{"compound": "wurtzite GaN", "space_group": "P6₃mc", "system": "substitutional cadmium impurity at the gallium site neighboring a fluorine interstitial defect, charge -1, spin 1/2, about C1 symmetry, nucleus: Ga with 4 N at 1.96 to 2.02 Å and 1 F at 1.99 Å, 2.02 Å from the atom with the most spin", "method": "HSE06", "CQ(⁶⁹Ga) [MHz]": 18.1, "EFG asymmetry parameter η": 0.42, "Voronoi spin population of the atom [electrons]": -0.005, "integrated s spin density inside the atomic PAW sphere [electrons]": -0.004, "PAW-sphere p spin population of the atom [electrons]": -0.008, "atomic d spin population ρd (PAW sphere) [electrons]": 0.003}